{"compound": "InAl2N2As", "space_group": "Cm", "method": "r²SCAN+SOC", "DOS near EF (about ±0.4 eV) [states/eV per atom]": 0.047}